DLPNO-CCSD(T)/CBS//B3LYP-D4 plus ωB97M-V/SMD solvation run on reaction between H3PO4 and GeF2(OH)(OSiH3) in aqueous solution giving P(O)(OH)2(OGeF2(OH)) and SiH3(OH), undissociated molecules at 1 mol/L in pure water, no explicit solvent (remark: checked against only a few measurements) finished: reaction free energy at 25 °C = 16.9 kJ mol⁻¹
r2SCAN+rVV10 run on amorphous InGaZnO4, reaction In-O + H2S → In-SH + H-O of one molecule with one In-O bond, at one 2.13 Å bond picked as typical, with the attacked In bonded to 6 O, and the leaving O to 1 Ga and 2 In at angles of 98° and 136° to the bond, before the molecule comes (remark: a learned potential made the glass) finished: atoms-in-molecules (AIM) charge on the In undergoing attack = 1.92 e, leaving O Bader charge = -1.29 e
r2SCAN on HSE06 geometries run on wurtzite aluminum nitride (space group P63mc, #186), complex formed by a Ti dopant on an Al site and an O dopant on a N site, charge +1, spin 1/2, about Cs symmetry, nucleus: O with 3 Al at 1.90 to 1.93 Å and 1 Ti at 2.10 Å, part of the defect, 2.1 Å from the atom with the most spin (remark: in a test radical the isotropic part was over 25% off the all-electron value) finished: ¹⁷O Fermi contact term = -4.74 MHz, ¹⁷O anisotropic hfi parameter (A∥ − a)/2 = -3.47 MHz
PBE0-D3(BJ)//ωB97X-D3(BJ) run on gaseous Nb(O)H(OiPr)2, name: hydridodiisopropoxooxoniobium (remark: not checked against measurements) finished: ionization energy without geometry relaxation = 9.83 eV, IP_ad (cation rearranges during geometry optimization) = 6.94 eV, adiabatic electron affinity = 0.49 eV, vertical detachment energy of the anion = 1.30 eV
TASK run on O vacancy near the interfaces of HfO2 over SiO2 on Si(001), 0.9 Å into the amorphous HfO2 from interface 3, the second interface of SiO2 with HfO2, at a site bonded to 2 Hf + 1 Si (remark: one site in one model; includes a wider rearrangement of the stack; its rebonding leaves an atom further out short of a bond; not converged with the cell's size; a lower structure may be missing; the same calculation in HSE06 missed its lab check) finished: effective Hubbard correlation energy U of the defect at charge +1 = -2.18 eV
r²SCAN run on 4H-silicon carbide, complex formed by a vanadium dopant on a Si site and a Sc dopant on a Si site, on the quasi-cubic site of Si and the quasi-cubic site of Si, net spin 1 μB at charge +1 and 0 μB at charge 0, in a metastable form at charge 0 (remark: one charge would lose its carrier to a band; from an extrapolated curve; such barriers missed their lab check, and real ones can be far lower) finished: ΔEb for h⁺ capture (Marcus), initial charge state 0 = 0.16 eV
B3LYP-D4/C-PCM run on reaction intermediate for cleavage of the Al–N bond in Al(OH)F(H2O)-NHAl(OH)2(H2O) (AlN cluster model) by HF in aqueous solution, 3 further explicit waters, etchant at 1 mol/L, a path on which the metal first binds the new group; at this point: with the bond whole and a new group other than water on the metal finished: Al–N_LG distance (LG: leaving group) = 2.011 Å
r²SCAN run on O interstitial in amorphous In-Ga-Zn-O (In:Ga:Zn = 5:1:6), at a site where it rests at charge 0 as a peroxide ion, with O bonded to Ga at 1.88 Å, In at 2.37 Å, and O bonded to Zn at 2.01 Å, Zn at 2.12 Å, In at 2.36 Å, Fermi level at the conduction band minimum, against ½O2 (remark: a learned potential made the glass; not checked against measurements, and a related check on crystals missed; one site in one model; includes a lasting rearrangement of the glass) finished: defect formation energy E^f[X^q] for q = -2 = -0.52 eV
HSE run on alpha-quartz silica, complex formed by a Hf dopant on a Si site and an Al dopant on a Si site, charge 0, spin 1/2, about C1 symmetry, nucleus: O with 2 Si at 1.61 to 1.62 Å, 4.75 Å from the atom with the most spin (remark: HSE06, which gave the structure, may spread the hole too far) finished: principal component of A(¹⁷O) with the smallest absolute value = 4.19 MHz, ¹⁷O principal hyperfine coupling constant (middle by magnitude) = 4.26 MHz, ¹⁷O principal hyperfine coupling constant (largest in magnitude) = -9.40 MHz, core contribution to the ¹⁷O Fermi contact term = 3.74 MHz
r²SCAN run on cubic yttrium oxide (space group Ia-3, #206), complex formed by a vacant Y site and a Fe dopant on an Y site, in the lowest form on its migration path (remark: a rival form or path lies close; an unsure charge correction; not checked against measurements) finished: charge-state -3 relaxation volume, Fermi level pinned to the valence band edge = 3.9 Å^3, charge-state -3 relaxation volume, Fermi level pinned to the conduction band edge = -9.2 Å^3
r2SCAN on r2SCAN+rVV10 geometries run on Zn2SiO4 glass, reaction Si-O + NH3 → Si-NH2 + H-O of one molecule with one Si-O bond, at the bond with the lowest transition state found (remark: barely checked against measurements; a learned potential made the glass; probably about 0.2 eV too low, to judge by coupled cluster on molecules; the search is unsure in glasses with a metal; includes the molecule's move from another atom, where it may react more easily) finished: activation energy Ea from the lowest-energy pre-reaction state at the bond = 1.11 eV
r2SCAN on r2SCAN+rVV10 geometries run on hydroxylated β-Ga2O3(010) (5.8 terminal OH/nm², 5.8 bridging OH/nm²), surface O atom (bonded to H and Ga, and to Al of the adsorbate; 0.1 Å below the adsorbate-free surface's top heavy atom; one of 2 alike) beside the adsorbed product of the step O-H* + AlMe3 → O-AlMe2* + CH4, coverage 0.73 per nm² (remark: the product may have lower forms) finished: ground-state partial charge on O from Bader analysis = -1.33 e, QTAIM charge of O in the presence of the core hole, including the hole's charge = -0.88 e, range of initial-state O 1s core-level shifts among like atoms (max − min) = 0.19 eV
r²SCAN run on a-In-Zn-O (cation ratio In:Zn = 1:2), O atom (bonded to 1 In and 3 Zn; 2.98 Å from the defect) at an O vacancy holding two H (charge 0; as two H on metals; the missing O was bonded to 2 In and 2 Zn; nearest metals In at 2.1 Å, Zn at 2.2 Å, Zn at 2.4 Å, In at 2.8 Å and Zn at 3.0 Å) (remark: such values missed their lab check; a learned potential made the glass; includes a lasting rearrangement of the glass) finished: ¹⁷O QCC (C_Q) = -2.31 MHz, electric field gradient asymmetry parameter = 0.44
PBEsol ΔSCF on r2SCAN+rVV10 geometries run on clean monoclinic ZrO2(-111) slab, surface Zr atom (bonded to 6 O, and to N of the adsorbate; 0.8 Å below the adsorbate-free surface's top heavy atom) beside reacted Ta(NtBu)(NEt2)3 (split into C12H29N3Ta (on O and Zr) and C4H10N (on Zr)), coverage 0.56 per nm² (remark: its lab check passed, but had no case like this; other products may be lower; less sure for a transition metal in a compound) finished: zirconium 3d5/2 core-electron binding energy shift (ΔCEBE) from the same level in the substrate = 0.12 eV
HSE06 on r2SCAN geometries run on a-In-Zn-O (cation ratio In:Zn = 2:1), O atom (bonded to 2 In and 2 Zn; 3.88 Å from the defect) at an O vacancy holding one H (charge +1; as H on metal; the missing O was bonded to 1 In and 2 Zn; nearest metals Zn at 1.9 Å, In at 1.9 Å, Zn at 2.4 Å, In at 3.4 Å and In at 3.5 Å) (remark: such values missed their lab check; a learned potential made the glass) finished: ¹⁷O QCC (C_Q) = -2.24 MHz
r2SCAN on HSE06 geometries run on monoclinic hafnium oxide (space group P21/c, #14), complex formed by a W dopant on a Hf site and a C dopant on an O site, charge -2, spin 1, on the O site with 4 Hf at a mean 2.20 Å, about C1 symmetry, nucleus: Hf with 7 O at 2.03 to 2.27 Å, 3.92 Å from the atom with the most spin finished: integrated spin magnetization in the atom's Voronoi volume = 0.010 electrons
ωB97M-V/C-PCM//B3LYP-D4 run on wet-etch step in which HF in water breaks the Si-O bond of the SiO2 cluster model Si(OH)3-OSi(OH)3, 2 further explicit waters, etchant at 1 mol/L, associative path (remark: this method missed its lab check) finished: relative Gibbs energy of the pre-reactive complex (25 °C, separated reactants as zero) = 19.6 kJ mol⁻¹, activation free energy ΔG‡ from the isolated reactants to TS1 at 25 °C (H transfer with formation of the Si-F bond) = 65.2 kJ mol⁻¹, relative free energy ΔG of the adduct IM1 at 25 °C (separated reactants taken as zero) = 46.6 kJ mol⁻¹, second-intermediate free energy referenced to the free reactants (adduct, 25 °C) = 36.8 kJ mol⁻¹, ΔG(separated reactants → Si-O cleavage TS3) at 25 °C = 37.8 kJ mol⁻¹, ΔGPC relative to isolated reactants (T = 25 °C) = 8.9 kJ mol⁻¹
rev-vdW-DF2 run on reaction Rh(MeCp)(chd)* → Rh(MeCp)* + chd* on Rh(111) precovered with 7.6 CO per nm², 1.57 nm² cell, chd: 1,3-cyclohexadiene (remark: this method missed its lab check on clean surfaces' barriers; the barrier may be too high, as the path starts above the reactants' lowest state; the clean surface's value is doubtful) finished: coverage-induced shift of the transition-state energy from its clean-surface value, both relative to the gas phase = -0.45 eV
RPBE//rev-vdW-DF2 run on reaction Ru(Me-amd)2(CO)2* + O* → Ru(Me-amd)2(CO)* + CO2* on Ru(0001) precovered with 7.5 O per nm², 1.59 nm² cell, Me-amd: N,N'-dimethylacetamidinate (remark: the barrier may be far too high, as the path may not begin at the reactant's lowest pose; the barrier may be too low, as DFT didn't follow the whole path; DFT didn't follow the whole path) finished: reaction barrier referenced to the separately adsorbed reactants = 1.77 eV
LAK on r2SCAN geometries run on a-InGaZnO (In:Ga:Zn = 1:4:1), Ga atom (with a share of the trapped electrons; neighbours O at 1.89, 1.89 and 1.99 Å; nearest metal Ga at 2.43 Å; 1.57 Å from the defect) at an O vacancy (charge 0; the missing O was bonded to 3 Ga; nearest metals Ga at 1.5 Å, Ga at 1.6 Å, Ga at 2.6 Å, Ga at 3.5 Å and Zn at 3.5 Å) (remark: such values missed their lab check; a learned potential made the glass) finished: ⁷¹Ga quadrupole coupling C_Q (eQV_zz/h) = -23.2 MHz, electric field gradient asymmetry parameter = 0.77
r2SCAN+rVV10 run on GeS2 glass, reaction S-S + HCl → S-Cl + H-S of one molecule with one S-S bond, at one 2.06 Å bond picked for a low transition state, with the attacked S bonded to 1 S and 1 Ge, and the leaving S to 2 S at an angle of 107° to the bond, before the molecule comes (remark: a learned potential made the glass) finished: atoms-in-molecules (AIM) charge on the S undergoing attack = -0.35 e, leaving S Bader charge = 0.02 e
optB88-vdW//rev-vdW-DF2 run on reaction Mo(C6H6)2* → Mo(cyclo[CCHCHCHCHCH])(C6H6)* + H* on Si-terminated tetragonal MoSi2(112) precovered with 6.1 Cl per nm², 1.65 nm² cell (remark: the same calculation in rev-vdW-DF2 missed its lab check on clean surfaces' barriers; the surface itself rearranges; includes a transfer of charge that depends on the cell, and is probably overstated; the layer rearranges into a higher form than its reference, and a lower one may exist; the search may have missed a lower arrangement of the layer; may include a further rebuilding of the surface; only an estimate, as no saddle converged) finished: forward barrier Ea,fwd, referenced to the adsorbed reactant = 1.34 eV
r2SCAN with semicore states run on a-InGaZnO (In:Ga:Zn = 1:1:2), Zn atom (bonded to 4 O at 1.91 to 2.06 Å) (the higher in coupling of 2 such), defect-free, quenched sample 7 (remark: such values missed their lab check; a learned potential made the glass) finished: zinc-67 quadrupolar coupling C_Q = 32.3 MHz
HSE run on Al7BN8 (space group Cm), Ir on Al's site, an ordered alloy, on the 4b site with 4 N neighbours at a mean 1.90 Å finished: ZPL position for hole capture by a center of charge -1 = 2.75 eV, Franck–Condon relaxation energy on hole trapping by the -1 charge state = 0.97 eV, mean phonon energy Eph for capture of a hole by the -1 charge state = 65 meV, lower-bound Huang-Rhys factor for capture of a hole by the defect with charge -1 = 14.8, crossing-point barrier for nonradiative multiphonon hole capture by the center in charge state -1 = 0.82 eV, Eem (radiative h⁺ capture, initial charge -1) = 1.78 eV